Task: estimate the HSE06 result for Na3Ca4P3O15Te (#173).
Answer: calculated bandgap energy 6.26 eV